Simulation summary

[PBE] θ-TaN, ε_biax = +3% in the (0001) plane, all other strains zero: frequency of the lowest Γ-point optical mode (negative values denote imaginary frequencies) = 463.6 cm⁻¹
[PBE] rock salt TiN (Fm-3m, no. 225), uniaxial strain ε = -1.2% along [111]: frequency of the lowest Γ-point optical mode (negative values denote imaginary frequencies) = 511.3 cm⁻¹
[LDA] YGaN2 (P-4m2, no. 115): frequency of the lowest Γ-point optical mode (negative values denote imaginary frequencies) = 160.8 cm⁻¹
[LDA] wurtzite CdSe (P63mc): frequency of the lowest Γ-point optical mode (negative values denote imaginary frequencies) = 32.79 cm⁻¹
[PBEsol] HfS2, atomically thin sheet, in-plane uniaxial ε = +1.5%, ⊥ shortest lattice translation: frequency of the lowest Γ-point optical mode (negative values denote imaginary frequencies) = 152.7 cm⁻¹
[PBE] Au2CuIn (P4/mmm, no. 123): frequency of the lowest Γ-point optical mode (negative values denote imaginary frequencies) = 41.06 cm⁻¹
[r2SCAN] rock-salt ScS (Fm-3m), +1.5% biaxial strain in the (110) plane: frequency of the lowest Γ-point optical mode (negative values denote imaginary frequencies) = 285.0 cm⁻¹
[PBE+D3(BJ)] ScSbSe2Te (R3m, no. 160): frequency of the lowest Γ-point optical mode (negative values denote imaginary frequencies) = 51.83 cm⁻¹
[SevenNet-l3i5 (machine-learned potential)] Hf3Nb3Al6C10 (P-3m1): frequency of the lowest Γ-point optical mode (negative values denote imaginary frequencies) = 39.00 cm⁻¹
[PET-OMat-S (machine-learned potential)] Pt3Cd3Ga2 (Pm, no. 6): frequency of the lowest Γ-point optical mode (negative values denote imaginary frequencies) = 32.79 cm⁻¹
[SevenNet-0+D3(BJ) (machine-learned potential)] CuAu-ordered GaInSb2: frequency of the lowest Γ-point optical mode (negative values denote imaginary frequencies) = 50.84 cm⁻¹
[PBE+D3(BJ)] HgMg2SeTe2 (P3m1, no. 156): frequency of the lowest Γ-point optical mode (negative values denote imaginary frequencies) = 14.37 cm⁻¹